AlCu2InS2Se2 [C2], calculated at 300 K | r²SCAN | frequency below which heat is carried in 100 nm grains (50%): 43 cm-1 | frequency below which heat is carried in 100 nm grains (90%): 76 cm-1
lanthanum copper oxysulfide [P4/nmm] | r²SCAN | electron Frohlich coupling: 1.63 | electron polaron binding: 69 meV | electron polaron mass: 0.91 m_e | hole Frohlich coupling: 2.09 | hole polaron binding: 89 meV | hole polaron mass: 1.7 m_e
ordered Sr0.5Ca0.5F2 [R-3m], calculated at 300 K | r²SCAN | frequency below which heat is carried (50%): 76 cm-1 | frequency below which heat is carried (90%): 244 cm-1
BeCu2GeTe4 [I-4] | r²SCAN with spin–orbit coupling (remark: The undoped crystal's own electrons and holes change the coefficient by 10 μV/K or more up to 10¹⁹ per cm³ at 300 K, up to 10²⁰ at 600 K and up to 10²⁰ at 900 K, and the second set's often at heavier doping and lower temperature too. Those values, of which some even have their sign reversed, hang on the gap, and on giving electrons and holes the same relaxation time. r2SCAN usually makes a gap too narrow. HSE06 gives these bands a gap of 0.52 eV) | undoped Seebeck coefficient with scattering by density of states (300 K): -89 μV/K | undoped Seebeck coefficient with scattering by density of states (600 K): -56 μV/K | undoped Seebeck coefficient with scattering by density of states (900 K): -30 μV/K
AgBa2O6Ta [Fm-3m] | r²SCAN (remark: without LO-TO splitting) | top optical phonon: 772 cm⁻¹
AlIn2N3 [Cmc21] | r²SCAN | electron Frohlich coupling: 0.390 | electron polaron binding: 31 meV | electron polaron mass: 0.17 m_e | hole Frohlich coupling: 1.27 | hole polaron binding: 101 meV | hole polaron mass: 2.3 m_e
Ca2LaRuO6 [P-1] | r²SCAN | vibrational free energy (50 K): 59 meV/atom | vibrational free energy (100 K): 58 meV/atom | vibrational free energy (200 K): 47 meV/atom | vibrational free energy (298 K): 29 meV/atom | vibrational free energy (600 K): -63 meV/atom | vibrational free energy (1000 K): -243 meV/atom
AlN7O2Si5Sr [P1], holes | r²SCAN with spin–orbit coupling | highest power factor over relaxation time (300 K): 6.8 ×10¹⁰ W/(m K² s) | highest power factor over relaxation time (600 K): 15 ×10¹⁰ W/(m K² s) | highest power factor over relaxation time (900 K): 18 ×10¹⁰ W/(m K² s)